DFT results

crystal	symmetry	case	theory	remark	result
MoNi3	Pmmn	+1.6% biaxial strain in the (001) plane	r2SCAN	-	maximum distance from Mo to its first-shell neighbors 2.597 angstrom; out-of-plane strain ε⊥ for the (001) orientation -1.283 %
NbW3Mo	Fmm2	-	r2SCAN	-	maximum distance from Mo to its first-shell neighbors 2.760 angstrom
Mo₅Al	Cmmm, No. 65	-1.5% equibiaxial strain in (010)	r2SCAN	-	maximum distance from Mo to its first-shell neighbors 3.312 angstrom; out-of-plane strain ε⊥ for the (010) orientation 1.637 %
V6Cr2Mo3In	Immm	at 9 GPa	r2SCAN	-	maximum distance from Mo to its first-shell neighbors 3.017 angstrom; ΔV/V0 -3.845 %
AgPtIr₂Mo₄	Pmm2, No. 25	+2.25% equibiaxial strain in (001)	r2SCAN	-	maximum distance from Mo to its first-shell neighbors 2.856 angstrom; out-of-plane strain ε⊥ for the (001) orientation -1.507 %
Ta3W2Mo3	Pmmm	+1% biaxial strain in the (001) plane	r2SCAN	-	maximum distance from Mo to its first-shell neighbors 2.804 angstrom; out-of-plane strain ε⊥ for the (001) orientation -0.749 %
BaSe₂Mo₂O₁₁	Cmc2₁, No. 36	+0.75% equibiaxial strain in (010)	PBEsol	-	maximum distance from Mo to its first-shell neighbors 2.220 angstrom; out-of-plane strain ε⊥ for the (010) orientation -0.962 %
Co₃Ag₃Mo₂	Amm2, No. 38	uniaxial strain ε = +3% along [010]	PBEsol	-	maximum distance from Mo to its first-shell neighbors 2.816 angstrom; mean strain normal to the load axis -1.128 %
Al₂W₃Mo₂Ta	C2, No. 5	-1% equibiaxial strain in (001)	r2SCAN	-	maximum distance from Mo to its first-shell neighbors 3.079 angstrom; out-of-plane strain ε⊥ for the (001) orientation 0.561 %
GaInMo₂O₈	Imm2, No. 44	at 2.5 GPa	r2SCAN	-	maximum distance from Mo to its first-shell neighbors 2.043 angstrom; ΔV/V0 -1.133 %
Mo₃Ta₄	C2/m, No. 12	+0.5% equibiaxial strain in (001)	r2SCAN	-	maximum distance from Mo to its first-shell neighbors 2.851 angstrom; out-of-plane strain ε⊥ for the (001) orientation -0.438 %
MoWSSe₃	P2₁/m, No. 11	at 1.5 GPa	r2SCAN+D3(BJ)	-	maximum distance from Mo to its first-shell neighbors 2.529 angstrom; ΔV/V0 -2.963 %
Ni₂Mo₅	C2/m, No. 12	at 6 GPa	r2SCAN	-	maximum distance from Mo to its first-shell neighbors 2.943 angstrom; ΔV/V0 -2.291 %
Co₇Mo₃W₂Nb	R3m, No. 160	-3.6% equibiaxial strain in (0001)	r2SCAN	doubtful: two programs disagree under PBEsol	maximum distance from Mo to its first-shell neighbors 3.046 angstrom
MoWNb	C2/m, No. 12	at 8 GPa	r2SCAN	-	maximum distance from Mo to its first-shell neighbors 2.758 angstrom; ΔV/V0 -2.913 %
Co₅Mo	Cmmm, No. 65	+3% equibiaxial strain in (100)	r2SCAN	-	maximum distance from Mo to its first-shell neighbors 2.651 angstrom; out-of-plane strain ε⊥ for the (100) orientation -3.855 %